[DFT (PBEsol)] ordered BaIrSn0.5Si0.5 in P4mm, tetragonal, neutral Ba vacancy defect (next to 4 Ir and 4 Sn), calculated in a cell of 24 atoms: density of states within about 0.4 eV of the Fermi energy = 0.549 states/eV per atom